First-principles data

At the r²SCAN+rVV10 level, a neutral Te monovacancy (site 4 of 4) in WNbTe4 (P-3m1) (relative to the pure elements, supercell of 48 atoms) shows a formation energy of 1.93 eV. According to HSE06, a neutral Ti monovacancy (6-fold site) in Ti5Ba2O9 (P4/mmm) (relative to the pure elements, supercell of 32 atoms) (remark: doubtful: it includes the strain energy of another functional's geometry) has a formation energy of 7.19 eV.